Relaxed structures from a DFT study of Au on Si's site next to Sb on Si's site in Si (Fd-3m)

They can include metastable forms, forms that only their symmetry keeps from distorting, and reference structures, such as a clean host or a free molecule. Many lattices were held, and may come from another functional. Learned potentials proposed many of the starting structures, and made any amorphous part.

A supercell with the defect (1 Au, 1 Sb and 214 Si atoms, charge -1, net moment 1 μB), relaxed in HSE06:
216
Lattice="16.3327 0 0 0 0 16.3327 0 -16.3327 0" pbc="T T T"
Si 0.799 -15.665 0.673
Si 6.125 -15.653 0.683
Si 11.553 -15.67 0.707
Si 3.427 -12.909 0.674
Si 8.843 -12.929 0.683
Si 14.305 -12.929 0.696
Si 0.68 -10.21 0.68
Si 6.129 -10.201 0.684
Si 11.573 -10.208 0.681
Si 3.4 -7.485 0.685
Si 8.837 -7.502 0.685
Si 14.292 -7.48 0.683
Si 6.13 -4.77 0.686
Si 11.535 -4.796 0.681
Si 0.673 -4.745 0.686
Si 3.414 -2.048 0.689
Si 8.846 -2.046 0.685
Si 14.214 -2.14 0.765
Si 4.764 -14.292 2.044
Si 15.686 -14.341 2
Si 2.042 -11.575 2.038
Si 7.484 -11.568 2.044
Si 12.938 -11.567 2.048
Si 10.21 -8.852 2.045
Si 4.759 -8.848 2.043
Si 15.653 -8.845 2.042
Si 2.033 -6.117 2.037
Si 7.487 -6.131 2.046
Si 12.928 -6.125 2.048
Si 4.772 -3.406 2.045
Si 10.204 -3.409 2.048
Si 7.485 -0.682 2.045
Si 10.197 -14.295 2.052
Si 15.612 -3.44 2.077
Si 2.083 -0.673 2.066
Si 12.904 -0.723 2.065
Si 3.432 -15.662 3.429
Si 8.839 -15.656 3.414
Si 14.296 -15.671 3.375
Si 0.672 -12.946 3.387
Si 6.124 -12.931 3.403
Si 11.573 -12.936 3.401
Si 3.399 -10.212 3.402
Si 8.848 -10.211 3.403
Si 14.294 -10.204 3.408
Si 0.682 -7.485 3.405
Si 6.121 -7.488 3.405
Si 11.571 -7.489 3.404
Si 3.4 -4.763 3.402
Si 8.845 -4.768 3.407
Si 14.299 -4.802 3.441
Si 0.673 -2.045 3.38
Si 6.13 -2.047 3.409
Si 11.539 -2.041 3.43
Si 12.943 -14.304 4.746
Si 2.043 -14.295 4.757
Si 7.482 -14.291 4.766
Si 4.762 -11.571 4.762
Si 10.21 -11.573 4.761
Si 15.658 -11.575 4.758
Si 2.042 -8.848 4.762
Si 7.486 -8.848 4.763
Si 12.931 -8.848 4.768
Si 15.65 -6.152 4.791
Si 4.76 -6.125 4.764
Si 10.21 -6.127 4.766
Si 2.032 -3.397 4.754
Si 7.487 -3.408 4.771
Si 12.928 -3.41 4.763
Si 4.782 -0.685 4.783
Si 10.188 -0.688 4.785
Si 15.655 -0.686 4.752
Si 0.679 -15.656 6.118
Si 6.131 -15.653 6.132
Si 11.573 -15.655 6.117
Si 3.399 -12.931 6.12
Si 8.847 -12.93 6.122
Si 14.291 -12.934 6.117
Si 0.681 -10.209 6.122
Si 6.124 -10.209 6.123
Si 11.567 -10.21 6.123
Si 3.401 -7.486 6.126
Si 8.846 -7.486 6.125
Si 14.29 -7.499 6.138
Si 0.681 -4.765 6.124
Si 6.121 -4.766 6.127
Si 11.57 -4.765 6.128
Si 3.399 -2.046 6.123
Si 8.838 -2.046 6.14
Si 14.293 -2.044 6.118
Si 4.764 -14.289 7.479
Si 10.211 -14.292 7.477
Si 15.655 -14.291 7.48
Si 2.043 -11.568 7.482
Si 7.486 -11.568 7.483
Si 12.933 -11.569 7.478
Si 4.764 -8.846 7.485
Si 10.208 -8.847 7.485
Si 15.655 -8.845 7.484
Si 2.042 -6.122 7.487
Si 7.485 -6.125 7.487
Si 12.93 -6.129 7.486
Si 4.758 -3.404 7.488
Si 10.209 -3.406 7.49
Si 15.653 -3.402 7.484
Si 2.04 -0.681 7.483
Si 7.478 -0.684 7.484
Si 12.932 -0.683 7.48
Si 3.41 -15.654 8.837
Si 14.292 -15.653 8.841
Si 8.832 -15.649 8.825
Si 0.681 -12.928 8.841
Si 6.122 -12.927 8.843
Si 11.568 -12.927 8.839
Si 3.402 -10.206 8.845
Si 8.846 -10.207 8.845
Si 14.288 -10.192 8.83
Si 0.681 -7.482 8.848
Si 6.123 -7.484 8.848
Si 11.567 -7.484 8.848
Si 8.847 -4.764 8.85
Si 14.294 -4.769 8.842
Si 0.68 -2.041 8.849
Si 6.127 -2.044 8.842
Si 11.572 -2.043 8.846
Si 3.398 -4.762 8.852
Si 2.053 -14.29 10.195
Si 7.484 -14.288 10.2
Si 12.929 -14.289 10.197
Si 4.763 -11.566 10.205
Si 10.21 -11.566 10.205
Si 15.654 -11.536 10.175
Si 2.043 -8.843 10.207
Si 7.486 -8.845 10.207
Si 12.932 -8.841 10.207
Si 4.762 -6.123 10.209
Si 10.209 -6.123 10.21
Si 15.656 -6.119 10.213
Si 2.041 -3.398 10.216
Si 7.482 -3.405 10.207
Si 12.937 -3.41 10.205
Si 4.776 -0.681 10.195
Si 10.176 -0.683 10.175
Si 15.651 -0.676 10.209
Si 11.515 -15.642 11.519
Si 14.284 -12.878 11.517
Si 0.707 -15.657 11.555
Si 6.129 -15.651 11.562
Si 3.406 -12.929 11.568
Si 8.84 -12.923 11.562
Si 0.681 -10.202 11.566
Si 6.121 -10.204 11.566
Si 11.567 -10.201 11.566
Si 3.398 -7.479 11.57
Si 8.847 -7.483 11.569
Si 14.291 -7.479 11.572
Si 6.123 -4.763 11.57
Si 11.572 -4.764 11.574
Si 0.671 -4.748 11.586
Si 14.303 -2.057 11.567
Si 3.422 -2.034 11.554
Si 8.843 -2.044 11.567
Si 15.719 -14.173 12.813
Si 12.806 -0.745 12.819
Si 4.774 -14.288 12.927
Si 10.191 -14.287 12.926
Si 2.053 -11.555 12.929
Si 7.484 -11.56 12.927
Si 12.929 -11.557 12.928
Si 4.763 -8.839 12.928
Si 10.21 -8.839 12.93
Si 15.655 -8.841 12.929
Si 2.042 -6.117 12.935
Si 7.481 -6.127 12.929
Si 12.942 -6.111 12.941
Si 4.762 -3.404 12.932
Si 10.195 -3.414 12.933
Si 2.074 -0.687 12.923
Si 7.483 -0.682 12.927
Si 15.681 -3.363 12.98
Si 8.839 -15.652 14.291
Sb 14.294 -15.653 14.291
Si 3.419 -15.645 14.286
Si 0.709 -12.915 14.297
Si 6.129 -12.923 14.289
Si 11.515 -12.88 14.281
Si 3.41 -10.198 14.293
Si 8.832 -10.186 14.288
Si 14.292 -10.202 14.291
Si 0.679 -7.479 14.295
Si 6.129 -7.491 14.292
Si 11.572 -7.48 14.293
Si 3.429 -4.788 14.302
Si 8.838 -4.775 14.295
Si 14.293 -4.741 14.309
Si 11.551 -2.07 14.308
Si 0.788 -2.039 14.311
Si 6.125 -2.043 14.292
Si 15.651 -11.569 15.647
Si 2.08 -3.426 15.649
Si 2.083 -14.275 15.66
Si 7.483 -14.288 15.654
Si 12.807 -14.18 15.716
Si 4.78 -11.553 15.652
Si 10.176 -11.536 15.654
Si 2.041 -8.844 15.653
Si 7.478 -8.845 15.655
Si 12.932 -8.842 15.655
Si 4.78 -6.142 15.657
Si 10.185 -6.149 15.658
Si 15.655 -6.115 15.658
Si 7.485 -3.406 15.654
Si 12.897 -3.435 15.691
Si 4.766 -0.683 15.654
Si 10.201 -0.68 15.651
Au 15.748 -0.868 15.852
